{"compound": "HfS4Zr", "space_group": "P2/m", "method": "PET-OMAD-S+D3(BJ) (machine-learned potential)", "ΔHf [eV per atom]": -1.7}